Simulation summary

With PBEsol, we obtain for Si: the Si(001) surface with 1 B, 2 P and 2 H added, and 2 Si removed, structure 712e75 a total energy change from the initial state of -2.19 eV.